## NaLiSe (F-43m), (110) facet, 18.4 Å film
LDA results
remark: doubtful: the cells may differ in a second way, such as a distortion that only some of them made, so their differences needn't come from the stated change
computed VBM–CBM gap: 2.22 eV

## MgYAg (P-62m)
r²SCAN+SOC results
computed VBM–CBM gap: 0.00 eV

## NiAs-type SnCu, (10-10) facet, 14.1 Å film
LDA results
computed VBM–CBM gap: 0.00 eV

## silica (SiO2) (C222_1), (110) facet, 8.8 Å film
r²SCAN results
computed VBM–CBM gap: 3.36 eV
experiment: bulk SiO2 (amorphous, fused silica): band gap = 8.9 eV

## 3R-molybdenum disulfide (R3m), two-dimensional crystal, 4 layers
PBE+D3(BJ) results
computed VBM–CBM gap: 0.89 eV

## Li2TaNbO6 (R3)
GGA-PBEsol results
computed VBM–CBM gap: 4.08 eV

## rock salt rubidium fluoride (Fm-3m), (001) facet, 11.2 Å film
HSE06@PBE results
computed VBM–CBM gap: 6.78 eV
experiment: bulk RbF (Fm-3m): band gap = 10.4 eV

## Nb4As3P (Cm), (010) surface, 5.1 Å film
GGA-PBEsol results
computed VBM–CBM gap: 0.00 eV